{"formula": "bare Co(0001)", "case": "ordered monolayer of the sulfonic acid C10H5F17O3S (R-SO3H → RSO3* + ½ H2, R = 1H,1H,2H,2H-perfluorodecyl), 2.72 molecules per nm², 1 per cell", "xc": "r2SCAN+rVV10 on rev-vdW-DF2 geometries", "remark": "not checked against measurements", "energy change per molecule on reaction of the gas with the uncoated surface (negative if energy is released) [eV]": -2.30, "work function of the unfunctionalized surface [eV]": 5.11}
{"formula": "F⁻-induced Si-Ge bond rupture with NH4⁺ present in the Si(GeH3)3-GeH3 cluster model of SiGe in aqueous media", "case": "3 further explicit waters, etchant at 1 mol/L, its parts already together, associative path", "xc": "ωB97M-V/C-PCM//B3LYP-D4", "remark": "this method missed its lab check", "product-complex free energy at 25 °C, referenced to the free reactants [kJ mol⁻¹]": 8.1}
{"formula": "wurtzite AlN", "sg": "P63mc", "case": "Li on Al's site next to O on N's site, charge +1, spin 1, about Cs symmetry, nucleus: N with 3 Al at 1.89 to 1.92 Å and 1 Li at 2.17 Å, with the most spin, mean of 2 alike", "xc": "HSE", "¹⁴N isotropic hyperfine coupling constant [MHz]": 9.69, "dipolar hyperfine coupling T of ¹⁴N (A∥ = A_iso + 2T) [MHz]": 17.2, "CQ(¹⁴N) [MHz]": 5.61, "asymmetry parameter η": 0.01, "local spin population from Voronoi analysis [electrons]": 0.740, "s-orbital spin population in the atom's PAW sphere [electrons]": 0.016}
{"formula": "single Mn atom adsorbed on W(211)", "xc": "transition-state theory on PBEsol", "remark": "the same calculation in r2SCAN+rVV10 missed its lab check on barriers; the search for paths was incomplete; a saddle lies slightly off the traced path", "hopping rate per path in the second easiest direction at 25 °C [s⁻¹]": 1e-14, "hopping rate per path in the second easiest direction at 100 °C [s⁻¹]": 2.3e-09, "hopping rate per path in the second easiest direction at 250 °C [s⁻¹]": 0.0029, "hopping rate per path in the second easiest direction at 400 °C [s⁻¹]": 6.9}
{"formula": "Ge(OH)2F-GeH3 + HO2⁻ reaction (aqueous Ge-Ge oxidation, cluster model of Ge)", "case": "3 further explicit waters, etchant at 1 mol/L, multistep oxidation", "xc": "ωB97M-V/SMD//B3LYP-D4", "remark": "this method missed its lab check", "relative Gibbs energy of the pre-reactive complex (25 °C, separated reactants as zero) [kJ mol⁻¹]": 4.7, "Gibbs free energy of the first transition state (Ge-O bond formation) relative to the separated reactants at 25 °C [kJ mol⁻¹]": 10.6, "Gibbs free energy of the intermediate (adduct) relative to the separated reactants at 25 °C [kJ mol⁻¹]": -22.2, "product-complex free energy at 25 °C, referenced to the free reactants [kJ mol⁻¹]": -399.4}
{"formula": "the first transition state in the aqueous cleavage of the Al-O bond of AlCl2(H2O)-OAl(OH)2(H2O) (a cluster model of Al2O3) by H2O2 (keeping its O-O bond)", "case": "3 further explicit waters, etchant at 1 mol/L, a path on which the metal first binds the new group; at this point: Al-O forms and H transfer", "xc": "B3LYP-D4/C-PCM", "Al–O distance to the leaving group [Å]": 1.793, "abs(ν_imag) [1/cm]": 108, "length of the partially formed Al-O bond [Å]": 2.587, "∠(incoming group···central atom–leaving group) [°]": 80}
{"formula": "the gas-phase dissociative ionization e⁻ + Zr(NH2)(NMe2)2 → Zr(NH2)(NMe2) + NMe2⁺ (rearranged) + 2 e⁻", "xc": "PBE0-D3(BJ)//ωB97X-D3(BJ)", "remark": "not checked against measurements; a ground state's spin is unsure", "thermochemical onset at 0 K [eV]": 9.80}
{"formula": "CH2CHCH2 + O → CH2CCH2 + OH reaction with all species adsorbed on Pt(111)", "xc": "harmonic transition-state theory on rev-vdW-DF2", "remark": "this method missed its lab check on barriers", "log10 k_fwd (s⁻¹ per site, unit coverages) at 200 °C": -2.2, "log10 k_fwd (s⁻¹ per site, unit coverages) at 300 °C": 0.6, "log10 k_fwd (s⁻¹ per site, unit coverages) at 400 °C": 2.5, "log10(k_rev/s⁻¹) at 300 °C, per site at unit coverages": 1.9}
{"formula": "zincblende gallium arsenide", "case": "arsenic-beryllium pair (As_Ga–Be_Ga), charge 0, spin 1/2, about Cs symmetry, nucleus: As with 3 Ga at 2.48 to 2.49 Å and 1 As at 2.52 Å, 4.13 Å from the atom with the most spin, mean of 2 alike", "xc": "HSE", "quadrupole coupling constant e²qQ/h of ⁷⁵As [MHz]": 132, "asymmetry parameter η": 0.09, "local spin population from Voronoi analysis [electrons]": 0.135, "s-orbital spin population in the atom's PAW sphere [electrons]": 0.006, "atomic p spin population ρp (PAW sphere) [electrons]": 0.067}
{"formula": "a-InGaZnO (In:Ga:Zn = 3:2:1)", "case": "O atom (bonded to 3 In and 1 Zn; 3.35 Å from the defect) at an O vacancy (charge +2; the missing O was bonded to 1 Ga and 3 Zn; nearest metals Zn at 2.4 Å, Zn at 2.5 Å, Zn at 2.6 Å, Ga at 2.7 Å and In at 3.1 Å)", "xc": "r²SCAN", "remark": "not checked against measurements; a learned potential made the glass; without the cell's charged background, about 0.2 eV higher per unit of positive charge; with the core hole its sign may differ", "initial-state oxygen 1s core-electron binding energy minus its mean value in the film without defects [eV]": -0.22, "O 1s binding energy shift without final-state effects, relative to the same atom in the absence of the defect [eV]": -0.03}
{"formula": "reaction MoCp(CO)2(NO)* → MoCp(CO)(NO)* + CO* on Mo(321) precovered with 10.8 O per nm²", "case": "1.67 nm² cell", "xc": "harmonic transition-state theory on r2SCAN+rVV10//rev-vdW-DF2", "remark": "the same calculation in rev-vdW-DF2 missed its lab check on clean surfaces' barriers; may be too fast, as any rise to the separated fragments isn't counted", "200 °C forward rate constant, log10(k/s⁻¹)": 3.0, "300 °C forward rate constant, log10(k/s⁻¹)": 4.7, "400 °C forward rate constant, log10(k/s⁻¹)": 5.9, "log10 of the reactive uptake coefficient at 300 °C, excluding site blocking by the layer": 0.0}
{"formula": "amorphous In-Zn oxide (In:Zn = 1:2)", "case": "O atom (of those within 4 Å) whose 1s level changes most at an O vacancy holding one H (charge +1)", "xc": "HSE06 on r2SCAN geometries", "remark": "such values missed their lab check; a learned potential made the glass; some sites include a lasting rearrangement of the glass", "mean abs(C_Q) of ¹⁷O over 21 sites [MHz]": 3.23, "min abs(C_Q) of ¹⁷O over 21 sites [MHz]": 1.20, "greatest magnitude of C_Q = e²qQ/h for ¹⁷O among 21 sites [MHz]": 5.90, "1σ dispersion in the magnitude of C_Q (e²qQ/h) for ¹⁷O over 21 sites [MHz]": 1.51, "mean abs(C_Q) of ¹⁷O bonded to 2 In and 1 Zn (4 sites) [MHz]": 5.19, "mean abs(C_Q) of ¹⁷O bonded to 2 In and 2 Zn (7 sites) [MHz]": 2.23}
{"formula": "HfB2", "sg": "P6/mmm", "case": "Ti migration by the vacancy mechanism, on Hf's site, paired with a vacancy of Hf", "xc": "RPBE on r2SCAN geometries", "remark": "the same calculation in r2SCAN missed its lab check; may not be converged with the cell's size", "activation energy for diffusion with a frozen-in vacancy concentration [eV]": 6.02}
{"formula": "Al8SbAs7", "sg": "F-43m", "case": "lead at the aluminum position (Pb_Al), an ordered alloy, on the 16e site with 4 As neighbours at a mean 2.48 Å", "xc": "DD-RSH-CAM", "remark": "spin-orbit coupling matters here, and is left out; a charge may not be stable; this method missed its lab check", "transition level ε(0/-) measured from the VBM [eV]": 1.71, "transition level ε(0/-) measured down from the CBM [eV]": 0.07}
{"formula": "GaMe3 adsorbed on 4H-SiC(000-1), with one H on each top C atom", "case": "coverage 1.02 per nm², intact", "xc": "rev-vdW-DF2//r2SCAN+rVV10", "remark": "not checked against measurements", "adsorption energy E_ads (negative = exothermic) [eV]": -0.41}
{"formula": "gaseous GeCl3(NCO)", "case": "name: trichloro(isocyanato)germane", "xc": "CCSD(T)//ωB97X-D3(BJ)", "remark": "not checked against measurements", "IE_v [eV]": 11.65, "AIE [eV]": 11.10, "E(neutral) − E(anion) with both at the neutral equilibrium geometry [eV]": 0.40, "adiabatic EA [eV]": 1.78, "anion VDE [eV]": 3.61}
{"formula": "interstitial hydrogen in amorphous InGaZnO4", "xc": "DD-PBE0 + transition-state theory with r2SCAN prefactors", "remark": "a learned potential made the glass; the activation energy is too high, to judge by measurements", "standard deviation over samples of the activation energy of the defect's diffusivity at charge +1, 100 to 400 °C [eV]": 0.19}
{"formula": "GaSb (gallium antimonide)", "sg": "F-43m", "case": "Cd_Ga substitutional defect at a 30° Shockley partial with Sb core, Burgers vector 1/6⟨112⟩, line along ⟨110⟩, glide plane (111), core structure: glide set, with its core atoms paired along the line, one defect per 17.3 Å of line", "xc": "HSE06 on r2SCAN geometries", "remark": "not checked against measurements; an electronic state is unsure", "ground-state charge of the core-segregated defect with EF at the middle of the band gap [e]": -1, "most stable charge state in the bulk with the Fermi level at mid-gap [e]": -1}
{"formula": "amorphous SiO2 with 1.4 free OH groups per nm²", "case": "one impact of a neutral 25 eV Kr atom, incident along the normal, aimed at a point 0.1 Å from the highest Si atom, on a line that passes 1.28 Å from O at the top and 1.96 Å from H 0.1 Å above the top, slab at 0 K", "xc": "RPBE on r2SCAN geometries", "remark": "not checked against measurements; one trajectory, not a mean; a learned potential made the glass", "E(relaxed slab) + E(departed species at rest) − E(initial slab) − E(free projectile) [eV]": 4.13}
{"formula": "gaseous W(CO)5(N2)", "case": "name: pentacarbonyl(dinitrogen)tungsten", "xc": "G0W0@ωB97X-D3(BJ)//ωB97X-D3(BJ)", "remark": "not checked against measurements", "negative of the energy of occupied level 7 relative to vacuum, counted from the highest, degenerate levels grouped [eV]": 15.8, "negative of the energy of occupied level 8 relative to vacuum, counted from the highest, degenerate levels grouped [eV]": 16.0, "negative of the energy of occupied level 9 relative to vacuum, counted from the highest, degenerate levels grouped [eV]": 16.2, "negative of the energy of occupied level 10 relative to vacuum, counted from the highest, degenerate levels grouped [eV]": 16.7, "negative of the energy of occupied level 11 relative to vacuum, counted from the highest, degenerate levels grouped [eV]": 17.0, "negative of the energy of occupied level 12 relative to vacuum, counted from the highest, degenerate levels grouped [eV]": 18.4}
{"formula": "solid Mg2(C8H11N2)2(tBu)2 (C8H11N2 has SMILES CC(C)N=Cc1ccc[n-]1)", "case": "molecular crystal, space group P-1, 1 formula unit per primitive cell", "xc": "rev-vdW-DF2", "⟨Mg–N⟩ [Å]": 2.170, "⟨Mg–C⟩ [Å]": 2.143, "mean Mg–Mg distance across the bridging ligands [Å]": 2.985, "shortest intermolecular H···H distance [Å]": 2.27, "shortest intermolecular C···H distance [Å]": 2.86, "shortest intermolecular C···C distance [Å]": 3.45}
{"formula": "vacancy-compensated Mg-doped Pca2₁ Hf0.75Zr0.25O2, Mg on 6.25% of cation sites and vacancies on 3.12% of O sites", "case": "stress-free, one quasi-random Hf23Zr7Mg2O62 cell, lowest unconstrained path found for polarization reversal in 32 formula units", "xc": "HSE06 on r2SCAN+rVV10 geometries", "remark": "not checked against measurements", "polarisation switching barrier [meV per formula unit]": 28.8}
{"formula": "gaseous Te(OiPr)2", "case": "name: diisopropoxotellurium", "xc": "CCSD(T)//ωB97X-D3(BJ)", "remark": "not checked against measurements", "IE_v [eV]": 7.99, "AIE [eV]": 7.65, "adiabatic EA [eV]": 1.14, "anion VDE [eV]": 2.79}
{"formula": "layered hexagonal AlN (layers constrained to be planar) co-doped with 2.08% Hf on the cation sublattice and 2.08% C on the anion sublattice", "case": "stress-free, one quasi-random Al47HfCN47 cell", "xc": "r²SCAN", "remark": "the same calculation in HSE06 missed its lab check", "calculated band gap (counting any defect levels) [eV]": 3.9}